Calculated properties

Within PBEsol, KGaOS [Pmm2] is found to have a volume of 20 Å³/atom. Within MACE-MPA-0 (machine-learned potential), Co3Mn2Si [P6_3/mmc] is found to have a volume of 12 Å³/atom. Within HSE06, As2FeNaO6 [R3] (remark: not the ground state) is found to have a volume of 13 Å³/atom. Within SCAN0, BeMn2Se2Te [P3m1] (remark: not the ground state) is found to have a volume of 25 Å³/atom.